With PBE0-D3(BJ) on r2SCAN+rVV10 geometries, we obtain for the reaction Zn-O + HCl → Zn-Cl + H-O of one molecule with one Zn-O bond in InGaZnO4 (amorphous) (at one 1.98 Å bond picked as typical, with the attacked Zn bonded to 4 O, and the leaving O to 3 Zn and 1 In at angles of 86°, 109° and 114° to the bond) (remark: a learned potential made the glass; the molecule falls apart with no barrier; the attacked bond doesn't fully break) a theoretical Eg(Γ) of the product cell of 3.19 eV.
With PBE0-D3(BJ) on r2SCAN+rVV10 geometries, we obtain for the reaction Si-C + HBr → Si-Br + H-C of one molecule with one Si-C bond in SiOCN (amorphous, 11 at% H, model formula Si40O40N18C10H14) (at one 1.86 Å bond picked as typical, with the attacked Si bonded to 2 O, 1 N and 1 C, and the leaving C to 2 H and 2 Si at angles of 109°, 110° and 112° to the bond) (remark: the glass is a bond-switching model) a theoretical Γ-point band gap of the cell before the molecule is introduced of 6.46 eV, a theoretical HOMO–LUMO gap of the reactant-complex cell at Γ of 6.47 eV and a theoretical Eg(Γ) of the product cell of 6.30 eV.
With PBE0-D3(BJ) on r2SCAN+rVV10 geometries, we obtain for the reaction W-O + HCl → W-Cl + H-O of one molecule with one W-O bond in WO3 (amorphous) (at one 1.81 Å bond picked as typical, with the attacked W bonded to 4 O, and the leaving O to 2 W at an angle of 124° to the bond) (remark: a learned potential made the glass; its cells are open ones, with large voids) a theoretical Γ-point band gap of the cell before the molecule is introduced of 4.34 eV and a theoretical HOMO–LUMO gap of the reactant-complex cell at Γ of 4.32 eV.